Calculated properties

Task: estimate the LAK result for PtCo2NiGe4 (Pm) (remark: doubtful: it includes the strain energy of another functional's geometry).
Answer: energy of mixing from PtNi3Ge4 and PtCo3Ge4 in the Pm structure -4.405 meV/atom

Q: What does LAK give for Ni<sub>2</sub>CoPtGe<sub>4</sub> (Pm, No. 6) (remark: doubtful: it includes the strain energy of another functional's geometry)?
A: The energy of mixing from PtNi3Ge4 and PtCo3Ge4 in the Pm structure is -13.87 meV/atom.